Task: estimate the DFT-LDA result for a 6-layer stack of WS2 in AbA BcB AbA CaC BcB CaC stacking (sites lettered from the bottom, anions in capitals) (remark: not checked against measurements).
Answer: mean electrostatic potential at layer 2's atoms minus layer 1's (from the bottom) -65.9 mV, mean electrostatic potential at layer 3's atoms minus layer 2's (from the bottom) 77.5 mV, mean electrostatic potential at layer 4's atoms minus layer 3's (from the bottom) 78.6 mV, mean electrostatic potential at layer 5's atoms minus layer 4's (from the bottom) 78.2 mV and mean electrostatic potential at layer 6's atoms minus layer 5's (from the bottom) -90.8 mV